DFT results

1. overall ALD reaction Mo(CH2CHCH2)4(g) + 8 O3(g) → Mo(s) + 12 CO2(g) + 10 H2(g): CCSD(T) with measured sublimation enthalpies reaction enthalpy at 298 K -64.31 eV
2. reaction Sc(N(CH3)2)3(g) + 3 Al(C2H5)3(g) → Al3Sc(s) + 3 CH3NCH2(g) + 9 C2H4(g) + 6 H2(g): ωB97M(2) with measured sublimation enthalpies and rev-vdW-DF2's formation energy of the solid (remark: the same calculation in ωB97M-V missed its lab check) reaction enthalpy at 298 K 9.66 eV
3. the reaction Co(CH2CHCH2)(CO)3(g) + 2 SiH4(g) → CoSi2(s) + 3/4 CH3CHCH2(g) + 3/8 C2H4(g) + 3 CO(g) + 7/2 H2(g): ωB97M(2) with measured sublimation enthalpies and rev-vdW-DF2's formation energy of the solid (remark: the same calculation in ωB97M-V missed its lab check) reaction enthalpy at 298 K 1.71 eV
4. reaction IrH(PF3)4(g) + SiH3CH3(g) → IrSi(s) + 4 PF3(g) + 3/2 H2(g) + CH4(g): ωB97M-V with measured sublimation enthalpies and rev-vdW-DF2's formation energy of the solid (remark: this method missed its lab check) reaction enthalpy at 298 K 0.72 eV